Calculated properties

When Li13MgO6(PO4) [P-4] is calculated with r2SCAN meta-GGA, the ρ is 2.13 g/cm^3, the E_hull (compound itself excluded from the hull) is 135 meV atom⁻¹ and the cohesive energy is 4.28 eV per atom.
We ran r2SCAN meta-GGA on Cs₅GdO₄ [P2₁] and found that its atomic volume is 28.7 Å³/atom.
When the LuInI₄(100) surface [C2/m] is calculated with band alignment in G0W0 (on r2SCAN's bands), the G0W0 ionization potential of the most stable surface is 6.46 eV and the depth of the G0W0 quasiparticle conduction band edge below the vacuum level is 3.54 eV.
When MOF-74(Cd) with 3 out of 6 Cd atoms replaced by Mg and Cl on the aromatic rings is calculated with our DFT code (rVV10), the E_bind(PH₃) is 95.9 kJ mol⁻¹, the ρ is 1.42 g/cm^3 and the PLD is 9.0 Å.
We ran r2SCAN meta-GGA on Pd9Tl2Pb [P4/mmm] and found that its magnetic moment is 0.00 μB/atom.
We ran GGA-PBEsol on 3C-SiC(111) with CN and SiH₃ coadsorbed on its carbon face at coverages of 2/3 and 1/3, respectively and found that its grafting reaction energy is 1.02 eV per site.
We ran r2SCAN+rVV10 on the (20-1) surface of Ca3La8N9H2 [P-1] and found that its E_surf is 0.83 J/m^2.
When 4H-SiC:Al ([Al] = 10^19.95 cm⁻³, growth temperature 1900 °C, anion share 1) is calculated with HSE06 defect energies in mass action, the log10 of the free hole concentration p in cm⁻³ is 18.85 and the supersaturation in energy terms is 0.00168 eV.
We ran VASP (PBEsol) on 4H-SiC:Al ([Al] = 10^20.15 cm⁻³, growth temperature 2175 °C, anion share 1) and found that its log10 of the free hole concentration p in cm⁻³ is 19.66, its decimal logarithm of the solubility in atoms per cubic centimetre is 20.68 and its supersaturation in energy terms is -0.540 eV.
We ran GGA-PBE on the BaSi(101) surface [Pnma] and found that its work function Φ is 1.80 eV.
When L1_2-ordered Ga₃Sc with Sc richness of 0.2 is calculated with GGA-PBE, the Φ_avg is 4.24 eV and the average surface stress τ_avg is 1.91 N/m.
When the DyCo₂NiB₂(010) surface [Cmmm] is calculated with learned potential, on a structure that it relaxed and DFT didn't, the N adsorption energy from a machine-learned potential (structure relaxed with the same potential) is -1.25 eV.